transition-state theory on rev-vdW-DF2//r2SCAN+rVV10 gives the reaction [C4H9O3P]H* + MoO2Cl2 → [C4H9O3P]MoO2Cl* + HCl at a full inhibitor layer of butylphosphonic acid (bound by BuPO3H2 + OH* → PC4H10O3* + H2O; 3.4 per nm²) on a-SiO2 slab with 4.1 surface OH per nm² (1.45 nm² cell, gas at 10 Pa) (remark: not checked against measurements; one patch of a glass that a learned potential made; the slab has a lower form; with estimated vibrations) a Arrhenius activation energy of the reaction from the adsorbed state (400 °C) of 0.50 eV, a log10 of the rate constant of the reaction from the adsorbed state in s⁻¹ (400 °C) of 9.5 and a log10 of the reaction probability per collision (400 °C) of -3.5. ωB97M-V//PBE0-D3(BJ) predicts that gaseous V(nPr)Cl3 has a ground-state spin multiplicity of 2. LDA on r2SCAN+rVV10 geometries gives the (010) 180° DW in polar Pca21-phase HfO2 (with the tetragonal pattern kept and the polar layers in register, at -3% biaxial strain across the polar axis) (remark: not checked against measurements) a wall energy of 543.2 mJ/m² and a barrier for the whole wall to move one step (with oxygen staying in its cation tetrahedron) of 1.9 mJ/m². PBEsol predicts that a V_Cu center in Cu [Fm-3m, no. 225] (remark: this method missed its lab check) has an isotropic principal value of the elastic dipole (positive if it expands the crystal) of -4.1 eV. optB88-vdW//r2SCAN+rVV10 gives the reaction N-H* + MoO2Cl2 → N-MoO2Cl* + HCl at a full inhibitor layer of benzotriazole (bound by benzotriazole + NH2* → C6H4N3* + NH3; 3.4 per nm²) on amorphous Si3N4 with 4.3 NH2 and 4.3 NH per nm² (1.16 nm² cell) (remark: not checked against measurements; its edge-sharing tetrahedra may be unusually reactive; one patch of a glass that a learned potential made; other bonds change too; the slab has a lower form) a reaction energy (from the separated reactants to the separated products) of 0.35 eV. r2SCAN+rVV10 on r2SCAN geometries predicts that interstitially incorporated Ru in amorphous TiO2 (Fermi level at mid-gap) (remark: not checked against measurements; a learned potential made the glass) has a most stable charge state of 4 e. PBEsol predicts that polar orthorhombic Hf0.5Zr0.5O2 (space group 29) with a cation-site Ce fraction of 6.25% (clamped to the polar phase's (111) plane at +3% biaxial strain, in its own lowest orientation, one quasi-random Hf15Zr15Ce2O64 cell) (remark: not checked against measurements) has an energy relative to the polar Pca21 film of 0.0 meV per formula unit. r2SCAN+rVV10 gives one CO molecule in organosilicate glass (SiCOH) with 25% of the bridging O atoms replaced by CH2 (Si32C16O48H32 supercell) (at one cell's lowest site, centred 2.88 Å from the nearest atom of the undisturbed glass, closest contact O to H 2.58 Å) (remark: not checked against measurements; the glass is a bond-switching model) a solution energy (from the free gas, negative if bound) of -0.32 eV and a zero-point correction to the solution energy of 0.02 eV. rev-vdW-DF2 gives Ti(CH3)Cl* → Ti(CH3)* + Cl* on C49 TiSi2(021) (Si-terminated, a < c < b setting) (remark: this method puts whole depositions too far uphill) a reaction energy (each species adsorbed separately) of 0.25 eV. RPBE//rev-vdW-DF2 gives the reaction Ta(NH3)Cp(CO)2* → Ta(NH3)Cp(CO)* + CO* on N-terminated ε-TaN(10-11) (remark: this method puts whole depositions too far uphill; a bond is so stretched that an adsorbate may be little more than its pieces; a pose with a barely broken bond is lower) a reaction energy (each species adsorbed separately) of 0.20 eV. DD-RSH-CAM predicts that a Sn_Cd center in zinc blende CdS [F-43m, no. 216] has a distance from the Sn atom to its nearest neighbour, S (charge +2) of 2.42 Å, a displacement of the Sn atom from the lattice site (charge +2) of 0.01 Å, a distance from the Sn atom to its nearest neighbour, S (charge +1) of 2.55 Å and a displacement of the Sn atom from the lattice site (charge +1) of 0.06 Å. r2SCAN+rVV10//rev-vdW-DF2 predicts that C2H2 on Ni-terminated δ-Ni2Si(100), axes b < a < c (remark: the same calculation in rev-vdW-DF2 missed its lab check) has an adsorption energy (negative if bound) of -2.37 eV and a formation energy (against CH4(g) and H2(g)) of 2.54 eV. rev-vdW-DF2 predicts that the reaction Ru(EtCp)2* + H* → Ru(EtCp)* + EtCpH* on Al-terminated RuAl(100) (EtCpH: 1-ethylcyclopentadiene) (remark: this method puts whole depositions too far uphill) has a reaction energy (each species adsorbed separately) of -1.80 eV. rev-vdW-DF2 gives cyclo[CH2CH2CHCHCH] adsorbed on Mo(111) a net Bader charge on the adsorbate of -0.94 e, a work function change on adsorption (one adsorbate per 1.2 nm²) of -0.47 eV and a highest harmonic wavenumber of the adsorbate of 3037 cm-1. r2SCAN+rVV10 predicts that a substrate-free ZrO2 film with a thickness of 8 cation layers, cut parallel to the (101) plane of the polar Pca21 crystal (polar axis c, at -3% biaxial strain, bare, faces named by its polarization as cut) (remark: not checked against measurements; the film left that phase as it relaxed, and what it became depends on the search) has an excess energy per surface area (mean of both faces, relative to the equally strained crystal) of 1.964 J/m², an energy relative to the bulk monoclinic (P21/c) phase without strain of 646.5 meV per cation and a vacuum level at the polarization's positive face minus that at its negative face of 0.00 eV. PBE0-D3(BJ)//ωB97X-D3(BJ) predicts that the splitting of a free AsO2 molecule into neutral AsO and O fragments (remark: not checked against measurements) has a bond dissociation energy at 0 K of 3.61 eV.